| formula | space group | theory | result |
|---|---|---|---|
| Ti2VW | F-43m | r2SCAN | reflectance at 450 nm 50 %; reflectance at 550 nm 51 %; reflectance at 633 nm 54 %; reflectance at 650 nm 55 % |
| Ca2Pt3AgZn4 | P-4m2 | r2SCAN | average Ca Bader charge 1.46 e; average Pt Bader charge -1.27 e; average Ag Bader charge -0.20 e; average Zn Bader charge 0.28 e |
| V2Rh3In | P4/mmm | r2SCAN | elastic stiffness C11 378 GPa; elastic stiffness C12 75.9 GPa; elastic stiffness C13 158 GPa; elastic stiffness C33 299 GPa; elastic stiffness C44 98.9 GPa; elastic stiffness C66 62.4 GPa |
| Y3Mg3Pd2Zn | P-62m | r2SCAN | avg. Bader vol. (Y) 17.8 Å³; avg. Bader vol. (Mg) 8.8 Å³; avg. Bader vol. (Pd) 38.4 Å³; avg. Bader vol. (Zn) 40.7 Å³ |
| LaSbSe | Imm2 | r²SCAN+rVV10 | abs. cross section per particle volume (small sphere in water, 400–700 nm) 19 μm²/μm³; abs. cross section per particle volume (small sphere in water, 700–1350 nm) 7.0 μm²/μm³ |
| Y6SiTe3S2 | C2/m | r²SCAN+rVV10 | interband imaginary permittivity ε″ at 0.5 eV 32; interband imaginary permittivity ε″ at 0.75 eV 17; interband imaginary permittivity ε″ at 1 eV 5.6; interband imaginary permittivity ε″ at 1.25 eV 3.1; interband imaginary permittivity ε″ at 1.5 eV 5.9; interband imaginary permittivity ε″ at 2 eV 8.6 |
| La2Ni2Al | Cmmm | r2SCAN | smallest nickel–nickel separation d_min 2.52 Å; shortest Ni–Al bond length 2.72 Å; shortest La–Ni bond length 2.93 Å |
| Li4RaBi2 | R-3m | r²SCAN+rVV10 | average Li Bader charge 0.86 e; average Ra Bader charge 1.30 e; average Bi Bader charge -2.37 e |